DD-RSH-CAM gives a Fe_i center in 2H-WS2 [P6_3/mmc, #194] a distance from the Fe atom to its nearest neighbour, S (charge +2) of 2.45 Å, a distance from the Fe atom to its nearest neighbour, S (charge +1) of 2.18 Å and a distance from the Fe atom to its nearest neighbour, S (charge 0) of 2.19 Å.